Simulation summary

Ga4PAs2Sb (space group Cm), (010) surface, 10.3 Å film by GGA-PBE → mean nearest-neighbour distance 2.449 Å, film thickness t from the outermost nuclear positions 9.111 Å, shortest interatomic distance 2.339 Å
Mn2CuAl intermetallic (space group Pmmm), (110) surface plane, 4.3 Å thick film by GGA-PBEsol → mean nearest-neighbour distance 2.512 Å, film thickness t from the outermost nuclear positions 2.933 Å, shortest interatomic distance 2.477 Å
ZnHfO3 (zinc hafnium oxide) (space group R3c), (11-20) surface plane, 7.9 Å thick film by GGA-PBEsol → mean nearest-neighbour distance 1.965 Å, film thickness t from the outermost nuclear positions 7.243 Å, shortest interatomic distance 1.844 Å
Ga3As2Sb(11-20) surface (space group P3m1), 8.2 Å thick film by GGA-PBEsol → mean nearest-neighbour distance 2.474 Å, film thickness t from the outermost nuclear positions 7.205 Å, shortest interatomic distance 2.429 Å
RuAl2 intermetallic (space group I4/mmm), (110) surface plane, 8.8 Å thick film by GGA-PBEsol → mean nearest-neighbour distance 2.544 Å, film thickness t from the outermost nuclear positions 6.700 Å, shortest interatomic distance 2.505 Å
CaCuP (space group P63/mmc), (11-20) surface, 4.0 Å film by r²SCAN → mean nearest-neighbour distance 2.404 Å, film thickness t from the outermost nuclear positions 1.850 Å, shortest interatomic distance 2.204 Å
LaCuOSe(100) surface (space group P4/nmm), 4.0 Å thick film by GGA-PBEsol → mean nearest-neighbour distance 2.329 Å, film thickness t from the outermost nuclear positions 3.056 Å, shortest interatomic distance 2.259 Å
Li4NiPdAs4 (space group C2/m), (100) surface, 6.3 Å film by GGA-PBEsol → mean nearest-neighbour distance 2.516 Å, film thickness t from the outermost nuclear positions 4.515 Å, shortest interatomic distance 2.416 Å